DFT results

With TASK, we obtain for an O vacancy near the interface of amorphous Al2O3 on monolayer MoS2 (interface 1, depth 4.4 Å into a-Al2O3, 3 aluminum neighbors) (remark: one site in one model; one charge is only metastable; not converged with the cell's size; the same calculation in HSE06 missed its lab check) a (+1/0) charge transition level above the VBM of monolayer MoS2 of 2.56 eV.